a vacancy of S in free-standing monolayer 2H-MoS2 / rev-vdW-DF2 (remark: not checked against measurements) / ΔHf for q = 0 with α-S as the reservoir: 2.83 eV / formation energy of the neutral defect under Mo-rich conditions: 1.49 eV / formation energy of the neutral defect under S-rich conditions: 2.83 eV
vanadium atom replacing one tungsten atom in a freestanding 2H-phase WS2 monolayer biaxially stretched by 4% / rev-vdW-DF2 (remark: not checked against measurements) / neutral formation energy from bcc V and bcc W: -0.20 eV
Sn on N's site in free-standing monolayer h-BN / HSE06 (remark: depends on the cell's size; not checked against measurements) / formation energy when neutral (from α-Sn and N2 gas): 8.62 eV
Mo_Te + V_Te (same atomic plane) in a free-standing 2H-MoTe2 ML / rev-vdW-DF2 (remark: the same atoms are lower as another defect; not checked against measurements) / formation energy when neutral (from bcc Mo and solid Te): 6.00 eV / formation energy of the neutral defect under Mo-rich conditions: 5.47 eV / formation energy of the neutral defect under Te-rich conditions: 6.54 eV